Simulation summary

Calculations on Ir5Rh4 (Immm) with OFR2 yield a calculated bandgap of 0.00 eV. With DFT-HSE06, we obtain for the (010) surface plane of ordered Sn0.5Ge0.25Si0.25 (Pm) (14.8 Å slab, dangling bonds saturated with H) a calculated bandgap of 1.14 eV. Calculations on Fe3Ni2Pt4 (Imm2) with DFT-r2SCAN yield a calculated bandgap of 0.00 eV. Calculations on the (11-20) surface plane of Al5P2As2Sb (R3m) (thickness t = 6.0 Å) with DFT-HSE06 yield a calculated bandgap of 0.66 eV.